substitutional Ge_(1−x)O_x (Fd-3m, x = 3.12%, [O] = 1.4×10²¹ cm⁻³), periodic array of neutral dopants, at the undoped r2SCAN lattice, site symmetry mm2, no spin-orbit coupling, conduction band edge taken at L by HSE06 on r2SCAN geometries (remark: not checked against measurements; the host is distorted throughout the cell; another form is close in energy, and other methods may prefer it; its carriers are neither clearly free nor bound) => shift on doping of the fourth-lowest level into which the conduction band edge splits 0.237 eV, spectral-weight fraction of the fourth-lowest CBM-derived level 15 %, shift on doping of the fifth-lowest level into which the conduction band edge splits 0.401 eV, spectral weight of the fifth-lowest level into which the conduction band edge splits 15 %